Computed values

We ran r²SCAN on orthorhombic CaGe (Cmcm) (r2SCAN structure, axes c < a < b) and found that its resistivity–mean free path product for transport along a, constant-λ approximation is 31.9 ×10⁻¹⁶ Ω m², its ρ₀λ product along b (constant mean free path approximation) is 54.4 ×10⁻¹⁶ Ω m², its (ρ₀λ)_c, constant mean free path is 20.0 ×10⁻¹⁶ Ω m² and its ρ0λ from the directionally averaged conductivity in the constant-mean-free-path approximation is 30.1 ×10⁻¹⁶ Ω m².